crystal	space group	case	method	remark	result
Ag4GaSn	C2/m, no. 12	neutral vacant gallium site (Vac_Ga), supercell of 24 atoms	HISS	-	electronic density of states near the Fermi level (within about 0.4 eV) 0.255 states/eV per atom
Co3Ag2	P3m1, no. 156	-	BLYP	-	electronic density of states near the Fermi level (within about 0.4 eV) 0.925 states/eV per atom; DOS spin polarization near EF -62.30 %; highest spin moment of any atom 1.739 Bohr magnetons
SrRuTeO6	P312, no. 149	nitrogen at the oxygen position (N_O), site fraction 1/18	r²SCAN	doubtful	computed largest eigenvalue gap in the neighborhood of the Fermi level 1.120 eV
V2In	I4/mmm, no. 139	-	GGA-PBEsol	-	mean atomic volume 15.5 Å3/atom